With r2SCAN+rVV10, we obtain for the reaction C11H26NSi* → C8H17* + C3H9NSi* at a full inhibitor layer of (dimethylamino)dimethyl(octyl)silane (bound by SiMe2(nOct)(NMe2) → SiC11H26N* + CH3*; 1.3 per nm²) on bare W(110) (1.48 nm² cell) (remark: this method missed its lab check on layers' densities and losses; the products may lie far above their lowest places) a reaction energy to the adsorbed products of -0.14 eV.
Calculations on the reaction O-H* + Ru(dmbd)(CO)3 → O-Ru(CO)3(dmbd·H)* (Ru(dmbd)(CO)3 = tricarbonyl(2,3-dimethylbutadiene)ruthenium) on H/O/TiN(111) with a full O layer on the next-layer N sites and an H:O ratio of 1:3, H sitting on O (lateral cell area: 0.93 nm²) with RPBE//r2SCAN+rVV10 (remark: not checked against measurements) yield a reaction energy to the adsorbed products, relative to the separated reactants of 1.83 eV.
With rev-vdW-DF2//r2SCAN+rVV10, we obtain for the reaction Ru(cymene)(chd·H)* + H2 → Ru(chd·H)(H2)* + cymene (with the co-reactant's H-H bond parted) on a-TiO<sub>2</sub>:OH (4.1 per nm²) with O-Ru(cymene)(chd·H)* from the O-H* + Ru(cymene)(chd) step (lateral cell area: 1.46 nm²) (remark: not checked against measurements; one patch of a glass that a learned potential made) a reaction energy to the adsorbed products, relative to the separated reactants of 0.56 eV, a ΔE<sub>rxn</sub> (separated reactants → separated products) of 1.35 eV and a desorption energy of the gaseous by-product of 0.79 eV.
Calculations on the reaction O-H* + HfCp(NMe2)3 → O-Hf(C5H5)(NMe2)2* + HNMe2 (HfCp(NMe2)3 = (cyclopentadienyl)tris(dimethylamido)hafnium) on hydroxylated monoclinic HfO2(-111), with 2.3 terminal OH and 2.3 bridging OH per nm² (1.31 nm² cell) with rev-vdW-DF2//r2SCAN+rVV10 (remark: not checked against measurements) yield a reaction energy to the adsorbed products, relative to the separated reactants of -1.37 eV, a ΔE<sub>rxn</sub> (separated reactants → separated products) of -0.71 eV and a desorption energy of the gaseous by-product of 0.66 eV.
With r2SCAN+rVV10, we obtain for the reaction Ru(tmm)(CO)3 → Ru(CO)3* + tmm* (Ru(tmm)(CO)3 = tricarbonyl(trimethylenemethane)ruthenium) at a full inhibitor layer of (dimethylamino)trimethylsilane (bound by SiMe3(NMe2) → SiC5H14N* + ½ H2; 1.9 per nm²) on clean (110) facet of Cu (lateral cell area: 1.08 nm²) (remark: not checked against measurements; a surface atom is drawn up, over an unknown barrier; the inhibitors move aside, over an unknown barrier) a reaction energy to the adsorbed products, relative to the separated reactants of -0.72 eV.
Calculations on the reaction Ru(EtCp)* + H2 → RuH* + EtCpH on amorphous Si3N4 with 4.3 NH2 and 4.3 NH per nm², carrying the product of N-H* + Ru(EtCp)(NC4H4) → N-Ru(EtCp)* + pyrrole (1.16 nm² cell) with rev-vdW-DF2//r2SCAN+rVV10 (remark: not checked against measurements; its edge-sharing tetrahedra may be unusually reactive; one patch of a glass that a learned potential made; the precursor's own reaction is doubtful; the slab has a lower form) yield a reaction energy to the adsorbed products, relative to the separated reactants of 0.56 eV, a ΔE<sub>rxn</sub> (separated reactants → separated products) of 3.02 eV, an overall energy change from isolated reactants to isolated products (with annealing of the surface) of 3.01 eV and a desorption energy of the gaseous by-product of 2.46 eV.
Calculations on the reaction [C2H3O2]* + Mo(MeCp)(CO)2(NO) → [C2H3O2]Mo(MeCp)(CO)(NO)* + CO (Mo(MeCp)(CO)2(NO) = dicarbonyl(methylcyclopentadienyl)(nitrosyl)molybdenum) at a full inhibitor layer of acetic acid (bound by AcOH + OH* → C2H3O2* + H2O; 3.4 per nm²) on amorphous SiO<sub>2</sub> surface with an OH density of 4.1 nm⁻² (lateral cell area: 1.45 nm²) with rev-vdW-DF2//r2SCAN+rVV10 (remark: not checked against measurements; one patch of a glass that a learned potential made; the slab has a lower form) yield a reaction energy to the adsorbed products, relative to the separated reactants of 0.81 eV and a ΔE<sub>rxn</sub> (separated reactants → separated products) of 1.00 eV.
With r2SCAN+rVV10, we obtain for the reaction O-H* + Mo(PhEt)2 → O-Mo(PhEt)(PhEt·H)* (Mo(PhEt)2 = bis(ethylbenzene)molybdenum) on native oxide of molybdenum, modeled as amorphous MoO<sub>3</sub> with 4.1 OH per nm² (lateral cell area: 1.46 nm²) (remark: not checked against measurements; one patch of a glass that a learned potential made; other bonds change too) a reaction energy to the adsorbed products, relative to the separated reactants of -1.65 eV.
Calculations on the reaction O-H* + Mo(NMe2)4 → O-Mo(NMe2)3* + HNMe2 (Mo(NMe2)4 = tetrakis(dimethylamido)molybdenum) on amorphous WO3 with 4.1 OH per nm² (a model of tungsten's native oxide) (1.46 nm² cell) with r2SCAN+rVV10 (remark: not checked against measurements; one patch of a glass that a learned potential made) yield a reaction energy to the adsorbed products, relative to the separated reactants of -2.46 eV, a ΔE<sub>rxn</sub> (separated reactants → separated products) of -1.44 eV, an overall energy change from isolated reactants to isolated products (with annealing of the surface) of -1.55 eV and a desorption energy of the gaseous by-product of 1.01 eV.
Calculations on the reaction MoF6 → MoF5* + F* at a full inhibitor layer of butanal (bound by butanal → C4H7O* + ½ H2; 5.9 per nm²), less one molecule per cell, on bare Mo(110) (1.54 nm² cell) with optB88-vdW//r2SCAN+rVV10 (remark: not checked against measurements; other bonds change too; the inhibitors move aside, over an unknown barrier) yield a reaction energy to the adsorbed products, relative to the separated reactants of -1.97 eV.
With HSE06-D3(BJ)//r2SCAN+rVV10, we obtain for the reaction O-[C3H9Si]* + MoCl5 → O-MoCl4* + [C3H9Si]Cl at a full inhibitor layer of (dimethylamino)trimethylsilane (bound by SiMe3(NMe2) + H* → SiC3H9* + C2H7N; 3.4 per nm²), less one molecule per cell, on Si(100)(2×1) saturated with one OH/H pair per dimer (all OH on one side of the row) (lateral cell area: 1.18 nm²) (remark: not checked against measurements) a reaction energy to the adsorbed products, relative to the separated reactants of -0.83 eV and a ΔE<sub>rxn</sub> (separated reactants → separated products) of -0.76 eV.
Calculations on the reaction Ir(MeCp)(chd) → Ir(MeCp)* + chd* (Ir(MeCp)(chd) = (1,3-cyclohexadiene)(methylcyclopentadienyl)iridium) on clean (0001) facet of Ru (lateral cell area: 1.01 nm²) with r2SCAN+rVV10 (remark: not checked against measurements) yield a ΔE, separated reactants → adsorbed products, annealed surface of -4.33 eV.
With RPBE//r2SCAN+rVV10, we obtain for the reaction C3H9Si* + H2O → C3H10OSi + H* at a full inhibitor layer of (dimethylamino)trimethylsilane (bound by SiMe3(NMe2) + H* → SiC3H9* + C2H7N; 2.5 per nm²) on disordered RuO<sub>2</sub> layer on Ru(0001), with 3.8 OH per nm² (a model of ruthenium's native oxide) (lateral cell area: 1.57 nm²) (remark: r2SCAN+rVV10 missed its lab check on layers' densities and losses; its electronic state is in doubt; one patch of a glass that a learned potential made) a reaction energy to the adsorbed products, relative to the separated reactants of 0.04 eV, a ΔE<sub>rxn</sub> (separated reactants → separated products) of -0.66 eV and a desorption energy of the gaseous by-product of -0.70 eV.
With r2SCAN+rVV10, we obtain for the reaction Hf(NMe2)4 → Hf(NMe2)3* + NMe2* (Hf(NMe2)4 = tetrakis(dimethylamido)hafnium) on bare β-Mo2N(001) (lateral cell area: 1.44 nm²) (remark: not checked against measurements; r2SCAN+rVV10's magnetism here may be an artefact; the slab has a lower form) a reaction energy to the adsorbed products, relative to the separated reactants of -3.66 eV.
With HSE06-D3(BJ)//r2SCAN+rVV10, we obtain for the reaction O-[C3H9Si]* + HfCl4 → O-HfCl3* + [C3H9Si]Cl at a full inhibitor layer of (dimethylamino)trimethylsilane (bound by SiMe3(NMe2) + H* → SiC3H9* + C2H7N; 2.8 per nm²) on wurtzite CoO(0001) with 5.7 bridging OH per nm² (a model of cobalt's native oxide) (1.40 nm² cell) (remark: not checked against measurements; other bonds change too) a ΔE<sub>rxn</sub> (separated reactants → separated products) of -1.42 eV.